DFT results

clean ruthenium (0001) surface, (1-ethyl-1,4-cyclohexadiene)(ethylbenzene)ruthenium adsorbed on a full inhibitor layer of ethanol (bound by EtOH → C2H5O* + ½ H2; 5.7 per nm²), 1.57 nm² cell
functional: r²SCAN+rVV10
closest-contact distance r_min from adsorbate H to inhibitor H: 2.12 Å
height of the precursor Ru atom above the topmost heavy atom of the undisturbed layer: 3.2 Å
net QTAIM (Bader) charge of the adsorbed species: 0.01 e